Si₂Ta (P6₂22), Ta interstitial, near-⟨1-22⟩ Ta-Si split interstitial on the Si site
functional: PBEsol + dilute-defect thermodynamics with r²SCAN vibrations
remark: not checked against measurements
lg c_d at thermal equilibrium, 400 °C, stoichiometric material, c_d per lattice site: -48.0
log₁₀ of the thermal-equilibrium defect concentration per lattice site at 400 °C for an 0.2 at.% Si excess: -60.9
log₁₀ of the thermal-equilibrium defect concentration per lattice site at 400 °C for an 0.2 at.% Ta excess: -34.9

cubic O₃Y₂ (Ia3̄), As-for-Y substitution, substitutional 8a site bonded to 6 O, mean bond length at the site 2.28 Å, atoms exchanged with the pure elemental phases
functional: rev-vdW-DF2 with HSE06 band edges
remark: not checked against measurements
formation energy for E_F in the middle of the band gap: 7.09 eV
q minimizing the formation energy E_f(q) at E_F = E_g/2 above the VBM: 0.00 e

amorphous In-Zn-O with In:Zn = 1:3, Zn atom (bonded to 5 O; to 4 O without the defect; 3.61 Å from the defect) at an O vacancy (charge +2; the missing O was bonded to 1 In and 3 Zn; nearest metals Zn at 2.0 Å, Zn at 2.3 Å, In at 2.6 Å, Zn at 2.7 Å and Zn at 3.3 Å)
functional: r2SCAN
remark: such values missed their lab check; a learned potential made the glass
C_Q(⁶⁷Zn): -13.1 MHz
EFG tensor asymmetry: 0.62

Al₃Zr₄ (P6/mmm), Zr–vacancy pair on the Al sublattice
functional: RPBE
remark: the same calculation in r2SCAN missed its lab check on diffusion in compounds
effective formation energy at 300 °C and exact stoichiometry: 2.55 eV

reaction Mo(N(CH3)2)4(g) + 8/3 NH3(g) → Mo(s) + 10/3 N2(g) + 8 CH4(g)
functional: r²SCAN+rVV10//rev-vdW-DF2
remark: this method missed its lab check, putting depositions too far uphill
electronic energy of reaction: -3.61 eV
reaction Gibbs energy at 200 °C with all gaseous species at partial pressures of 1 bar: -9.33 eV
reaction Gibbs energy at 300 °C with all gaseous species at partial pressures of 1 bar: -10.37 eV
reaction Gibbs energy at 400 °C with all gaseous species at partial pressures of 1 bar: -11.40 eV

Zn(C₂H₅)F on the (111) surface of iridium
functional: RPBE//rev-vdW-DF2
remark: the same calculation in rev-vdW-DF2 missed its lab check; some starts fell apart, so it may be short-lived
E_ad (negative = bound): -0.40 eV
formation energy referenced to solid Zn and gas-phase CH₄, HF and H₂: 1.26 eV

Si(001) 2×1 surface, H-terminated away from the reaction site, with one C atom immediately beneath the site, reaction Si2H6(g) → SiH3* + SiH3* (dissociative adsorption) at the two atoms of one dimer (bare Si and bare Si), periodic surface cell, 2.36 nm²
functional: rev-vdW-DF2//r²SCAN+rVV10
remark: not checked against measurements
E_ads of the unreacted molecule (negative = bound): -0.47 eV
product energy referenced to the separated reactants: -2.50 eV

amorphous HfO2 with 6.7 OH per nm², reaction MoO2Cl2 → MoO2Cl* + Cl* at a full inhibitor layer of (dimethylamino)trimethylsilane (bound by SiMe3(NMe2) + H* → SiC3H9* + C2H7N; 2.5 per nm²), 1.19 nm² cell, gas at 10 Pa
functional: transition-state theory on r²SCAN+rVV10
remark: not checked against measurements; in the adsorbed product the ligand only bridges to the surface; one patch of a glass that a learned potential made; the product can fall back, so it assumes a further step that takes 1 s; with estimated vibrations
log₁₀ of the net reaction rate per surface site (s⁻¹) at 250 °C, side reactions ignored: -8.8
log₁₀ of the net reaction rate per surface site (s⁻¹) at 400 °C, side reactions ignored: -9.9
log₁₀ of the net reaction rate per surface site (s⁻¹) at 550 °C, side reactions ignored: -10.6

InN (P6₃mc), silicon on a nitrogen site at an I1-type (0001) stacking fault, charge state -1
functional: PBEsol on r²SCAN geometries
remark: not checked against measurements
dopant segregation energy at the site closest to the fault plane, taken from the side of the polar fault with the lower dopant energy, negative values meaning segregation is favored: -0.071 eV

free-standing monolayer h-BN with a four-atom hole (one N and its three neighbours) whose 6 rim atoms are O-substituted, plus one adsorbed Cr atom, at the top of the penetration barrier
functional: r²SCAN+rVV10
structural deformation energy of the sheet: 0.09 eV

gaseous LaCl3(PH3), name: trichloro(phosphine)lanthanum
functional: binary-encounter-Bethe (BEB) theory on Hartree-Fock orbitals with an ωB97M-V threshold
remark: not checked against measurements; Hartree-Fock's electronic state may differ from DFT's
total electron impact ionisation cross-section at 12 eV: 0.473 Å²
total electron impact ionisation cross-section at 15 eV: 3.40 Å²
total electron impact ionisation cross-section at 20 eV: 8.24 Å²
total electron impact ionisation cross-section at 30 eV: 14.1 Å²
total electron impact ionisation cross-section at 50 eV: 18.6 Å²
total electron impact ionisation cross-section at 70 eV: 19.2 Å²

gas-phase reaction HN(CH3)2 + cyclo[OSiH2OSiH2] → CH3N(CH3)SiH2OSiH2OH, second reactant: a molecular model of a siloxane ring of two Si; surface modeled: silica
functional: PW6B95-D3(BJ)//ωB97X-D3(BJ)
remark: not checked against measurements
enthalpy change from reactants to products at 298 K: -82.3 kJ/mol